First-principles data

Ta<sub>4</sub>BaLi<sub>3</sub>O<sub>12</sub> [Im-3, No. 204], V<sub>Li</sub><sup>×</sup>, 40-atom supercell by DFT-LDA (remark: doubtful: the average over energy may be far from the value at the Fermi level itself, and can even change the other way) => electronic density of states near the Fermi level (within about 0.4 eV) 0.105 states/eV per atom
YAuIn [P31m], neutral Y-on-In antisite, 27-atom cell by r2SCAN meta-GGA => electronic density of states near the Fermi level (within about 0.4 eV) 0.423 states/eV per atom